pristine monoclinic HfO₂(-111), surface Hf atom (bonded to 5 O, and to F of the adsorbate; 1.2 Å below the adsorbate-free surface's top heavy atom) beside reacted WF6 (split into F5W (on Hf and O) and F (on Hf)), coverage 0.76 per nm² / r2SCAN ΔSCF on r2SCAN+rVV10 geometries (remark: its lab check passed, but had no case like this; other products may be lower; less sure for a transition metal in a compound) / core-level Hf 4f7/2 binding-energy shift (relative to the substrate's own line) 0.42 eV / initial-state part of the Hf 4f7/2 shift (relative to the substrate's own line) 0.29 eV / final-state (screening) part of the Hf 4f7/2 shift (relative to the substrate's own line) 0.13 eV
hydroxylated α-cristobalite SiO₂(101) (single silanols, 4.9 OH/nm²), Hf atom (in C6H20Hf2N3O3; bonded to 2 O and 3 N) of the adsorbed product of the step Hf-O-H* + Hf(NMe2)4 → Hf-O-Hf(NMe2)3* + HNMe2 (earlier: HfCl4 binds at O-H and loses Cl as HCl, then H2O replaces the grafted group's Cl with OH, releasing HCl (three times)), coverage 0.61 per nm² / HSE06 ΔSCF on r2SCAN+rVV10 geometries (remark: not checked against measurements; the product may have lower forms; less sure for a transition metal in a compound) / core-level Hf 4f7/2 binding-energy shift (relative to Hf bonded to 4 N in gaseous Hf(NMe2)4) 0.53 eV